Simulation summary

surface reaction CH3OH(a) → CH3(a) + OH(a) over Si-terminated PtSi(011) (axes b < a < c) / harmonic transition-state theory on rev-vdW-DF2 (remark: this method missed its lab check on barriers) / log₁₀ of the forward rate constant kf (s⁻¹) at 200 °C 6.2 / log₁₀ of the forward rate constant kf (s⁻¹) at 300 °C 7.5 / log₁₀ of the forward rate constant kf (s⁻¹) at 400 °C 8.5 / common logarithm of the rate constant of the back reaction in s⁻¹ per site, at 300 °C and unit coverages -14.6 / reactive sticking coefficient at 300 °C (log10) -2.3
the reaction RhO(hfac)* → RhO* + hfac* on Rh(111), hfac: hexafluoroacetylacetonate / harmonic transition-state theory on rev-vdW-DF2 (remark: this method missed its lab check on barriers) / log₁₀ of the forward rate constant kf (s⁻¹) at 200 °C 5.1 / log₁₀ of the forward rate constant kf (s⁻¹) at 300 °C 6.5 / log₁₀ of the forward rate constant kf (s⁻¹) at 400 °C 7.5 / common logarithm of the rate constant of the back reaction in s⁻¹ per site, at 300 °C and unit coverages 11.1
elementary step CH4* + * → CH3* + H* on C54-TiSi2(111) with Si termination / harmonic transition-state theory on optB88-vdW//rev-vdW-DF2 (remark: the same calculation in rev-vdW-DF2 missed its lab check on barriers) / log₁₀ of the forward rate constant kf (s⁻¹) at 200 °C -4.6 / log₁₀ of the forward rate constant kf (s⁻¹) at 300 °C -2.2 / log₁₀ of the forward rate constant kf (s⁻¹) at 400 °C -0.4 / common logarithm of the rate constant of the back reaction in s⁻¹ per site, at 300 °C and unit coverages 2.1 / reactive sticking coefficient at 300 °C (log10) -13.2
surface step SiFI(ads) → SiI(ads) + F(ads) on CsCl-structured RuSi(110) with mixed Ru/Si termination / harmonic transition-state theory on RPBE//rev-vdW-DF2 / log₁₀ of the forward rate constant kf (s⁻¹) at 200 °C 5.2 / log₁₀ of the forward rate constant kf (s⁻¹) at 300 °C 6.5 / log₁₀ of the forward rate constant kf (s⁻¹) at 400 °C 7.4 / common logarithm of the rate constant of the back reaction in s⁻¹ per site, at 300 °C and unit coverages 10.9
the reaction SiCl4* → SiCl3* + Cl* on Si-terminated NiSi2(111) / harmonic transition-state theory on RPBE//rev-vdW-DF2 (remark: the reactant is unbound in this method, so this means little) / log₁₀ of the forward rate constant kf (s⁻¹) at 200 °C 1.3 / log₁₀ of the forward rate constant kf (s⁻¹) at 300 °C 3.2 / log₁₀ of the forward rate constant kf (s⁻¹) at 400 °C 4.5
Al(CH3)F2* fragmentation step giving AlF2* + CH3* on a NiAl(110) slab with an Al/Ni mixed termination / harmonic transition-state theory on r²SCAN+rVV10//rev-vdW-DF2 (remark: the same calculation in rev-vdW-DF2 missed its lab check on barriers) / log₁₀ of the forward rate constant kf (s⁻¹) at 200 °C 3.1 / log₁₀ of the forward rate constant kf (s⁻¹) at 300 °C 4.8 / log₁₀ of the forward rate constant kf (s⁻¹) at 400 °C 6.0 / common logarithm of the rate constant of the back reaction in s⁻¹ per site, at 300 °C and unit coverages 9.5 / reactive sticking coefficient at 300 °C (log10) 0.0
*Al(C2H5)2 + *TaBr5 → *Al(C2H5)2Br + *TaBr4 on Al-terminated Al3Ta(110) / harmonic transition-state theory on rev-vdW-DF2 (remark: this method missed its lab check on barriers; a lower minimum lies just before the saddle) / log10 of the forward rate constant in s⁻¹ at 200 °C, per site at unit coverages 12.4 / log10 of the forward rate constant in s⁻¹ at 300 °C, per site at unit coverages 12.2 / log10 of the forward rate constant in s⁻¹ at 400 °C, per site at unit coverages 12.0
the reaction chd* → cyclo[CCHCH2CH2CHCH]* + H* on Co(0001), chd: 1,3-cyclohexadiene / harmonic transition-state theory on r²SCAN+rVV10//rev-vdW-DF2 (remark: the same calculation in rev-vdW-DF2 missed its lab check on barriers) / log₁₀ of the forward rate constant kf (s⁻¹) at 200 °C 6.5 / log₁₀ of the forward rate constant kf (s⁻¹) at 300 °C 7.7 / log₁₀ of the forward rate constant kf (s⁻¹) at 400 °C 8.5 / common logarithm of the rate constant of the back reaction in s⁻¹ per site, at 300 °C and unit coverages 9.2 / reactive sticking coefficient at 300 °C (log10) 0.0
surface reaction NH3* + F* ⟶ NH2* + HF* on the Cu(111) slab / harmonic transition-state theory on RPBE//rev-vdW-DF2 / log10 of the forward rate constant in s⁻¹ at 200 °C, per site at unit coverages 6.2 / log10 of the forward rate constant in s⁻¹ at 300 °C, per site at unit coverages 7.2 / log10 of the forward rate constant in s⁻¹ at 400 °C, per site at unit coverages 8.0 / common logarithm of the rate constant of the back reaction in s⁻¹ per site, at 300 °C and unit coverages 10.9
dissociation of cyclic CH(SiH3)CHCHCHCH* into (Cp)* + SiH3* on Co/Si-terminated CoSi2(110) / harmonic transition-state theory on RPBE//rev-vdW-DF2 (remark: it probably has a faster way to split) / log₁₀ of the forward rate constant kf (s⁻¹) at 200 °C -11.8 / log₁₀ of the forward rate constant kf (s⁻¹) at 300 °C -7.6 / log₁₀ of the forward rate constant kf (s⁻¹) at 400 °C -4.7 / common logarithm of the rate constant of the back reaction in s⁻¹ per site, at 300 °C and unit coverages -11.4 / reactive sticking coefficient at 300 °C (log10) -25.2
surface reaction CH3NC* + O* ⟶ CH2NC* + OH* on the Ni(111) slab / harmonic transition-state theory on RPBE//rev-vdW-DF2 / log10 of the forward rate constant in s⁻¹ at 200 °C, per site at unit coverages -1.3 / log10 of the forward rate constant in s⁻¹ at 300 °C, per site at unit coverages 0.9 / log10 of the forward rate constant in s⁻¹ at 400 °C, per site at unit coverages 2.5 / common logarithm of the rate constant of the back reaction in s⁻¹ per site, at 300 °C and unit coverages 7.3
Co(CO)3* fragmentation step giving Co(CO)2* + CO* on a CoAl(110) slab with an Al/Co mixed termination / harmonic transition-state theory on optB88-vdW//rev-vdW-DF2 (remark: the same calculation in rev-vdW-DF2 missed its lab check on barriers; an earlier saddle may be higher) / log₁₀ of the forward rate constant kf (s⁻¹) at 200 °C 9.5 / log₁₀ of the forward rate constant kf (s⁻¹) at 300 °C 10.2 / log₁₀ of the forward rate constant kf (s⁻¹) at 400 °C 10.6 / common logarithm of the rate constant of the back reaction in s⁻¹ per site, at 300 °C and unit coverages 5.1
the reaction Mo(N(CH3)2)4* → Mo(CH3NCH2)(N(CH3)2)3* + H* on Mo(110) precovered with 9.1 NH per nm², 1.75 nm² cell / harmonic transition-state theory on optB88-vdW//rev-vdW-DF2 (remark: the same calculation in rev-vdW-DF2 missed its lab check on clean surfaces' barriers; the layer rearranges into a higher form than its reference, and a lower one may exist; may be too fast, as any rise to the separated fragments isn't counted) / log₁₀ of the forward rate constant kf (s⁻¹) at 200 °C 7.9 / log₁₀ of the forward rate constant kf (s⁻¹) at 300 °C 8.7 / log₁₀ of the forward rate constant kf (s⁻¹) at 400 °C 9.3 / log10 of the probability of reaction per impinging gas molecule at 300 °C, provided the layer does not block it -4.0
Ru(acac)3(ad) → Ru(acac)2(ad) + acac(ad) at the ruthenium (0001) surface, acac: acetylacetonate / harmonic transition-state theory on rev-vdW-DF2 (remark: this method missed its lab check on barriers; an adsorbed state has a lower form, perhaps behind a barrier; DFT didn't follow the whole path) / log₁₀ of the forward rate constant kf (s⁻¹) at 200 °C 9.4 / log₁₀ of the forward rate constant kf (s⁻¹) at 300 °C 9.9 / log₁₀ of the forward rate constant kf (s⁻¹) at 400 °C 10.3
the reaction SiHCH2CHCH2* → SiCH2CHCH2* + H* on Ni/Si-terminated NiSi(111) / harmonic transition-state theory on RPBE//rev-vdW-DF2 (remark: the surface itself rearranges; the saddle is mainly another motion than the bond's breaking) / log₁₀ of the forward rate constant kf (s⁻¹) at 200 °C 3.9 / log₁₀ of the forward rate constant kf (s⁻¹) at 300 °C 5.5 / log₁₀ of the forward rate constant kf (s⁻¹) at 400 °C 6.7
Ti(NH3)Cl4(ads) → Ti(NH2)Cl4(ads) + H(ads) on TiN(100) with mixed N/Ti termination / harmonic transition-state theory on r²SCAN+rVV10//rev-vdW-DF2 (remark: the same calculation in rev-vdW-DF2 missed its lab check on barriers; a much lower path may exist) / log₁₀ of the forward rate constant kf (s⁻¹) at 200 °C -5.4 / log₁₀ of the forward rate constant kf (s⁻¹) at 300 °C -2.4 / log₁₀ of the forward rate constant kf (s⁻¹) at 400 °C -0.2 / common logarithm of the rate constant of the back reaction in s⁻¹ per site, at 300 °C and unit coverages 3.2